crystal  symmetry  functional  result
Cs4Hg3Zn3Si2Se12  C2/c  DFT-HSE06  calculated smallest direct gap 2.24 eV
ordered Cs2NaYOF5  No. 71  r²SCAN+rVV10  calculated smallest direct gap 3.85 eV
ordered Mg0.2Cd0.8O  No. 12  DFT-HSE06  calculated smallest direct gap 1.80 eV; crystal density 7.47 g/cm³; E_hull (compound itself excluded from the hull) 44 meV per atom
Ag2GaNbO10As2  No. 33  DFT-HSE06  calculated smallest direct gap 3.83 eV
ZnSrSbH  No. 166  DFT-HSE06  calculated smallest direct gap 1.00 eV
Y2CF2  No. 186  DFT-HSE06  calculated smallest direct gap 1.86 eV
WB6O12  Pnnm  DFT-HSE06  calculated smallest direct gap 4.71 eV; calculated E_gap with SO coupling 4.59 eV; crystal density 3.74 g/cm³; E_hull (compound itself excluded from the hull) 131 meV per atom
ordered CuAlTe0.5Se1.5  No. 5  DFT-HSE06  calculated smallest direct gap 2.12 eV; calculated E_gap with SO coupling 2.03 eV; crystal density 4.86 g/cm³; E_hull (compound itself excluded from the hull) 15 meV per atom